First-principles data

Ti2GaN (R-3m, no. 166)
functional: r²SCAN
elastic constant C13: 100.3 GPa
elastic constant C33: 296.8 GPa
elastic constant C44: 100.9 GPa
Poisson's ratio (Hill average): 0.239
longitudinal speed of sound in a polycrystal: 7.301 km/s
transverse speed of sound in a polycrystal: 4.273 km/s

LaTlS2 (R-3m, no. 166), constrained to the LaTlSe2 lattice
functional: optB88-vdW
elastic constant C13: 12.73 GPa
elastic constant C33: 42.81 GPa
elastic constant C44: 13.56 GPa
Poisson's ratio (Hill average): 0.232
longitudinal speed of sound in a polycrystal: 3.131 km/s
transverse speed of sound in a polycrystal: 1.850 km/s

TaMoN2 (P-6m2, no. 187)
functional: r²SCAN
elastic constant C13: 217.8 GPa
elastic constant C33: 749.2 GPa
elastic constant C44: 156.6 GPa
Poisson's ratio (Hill average): 0.267
longitudinal speed of sound in a polycrystal: 7.165 km/s
transverse speed of sound in a polycrystal: 4.040 km/s

MgAt2 (P-3m1, no. 164)
functional: r2SCAN+D3(BJ)
elastic constant C13: 6.35 GPa
elastic constant C33: 21.65 GPa
elastic constant C44: 5.40 GPa
Poisson's ratio (Hill average): 0.261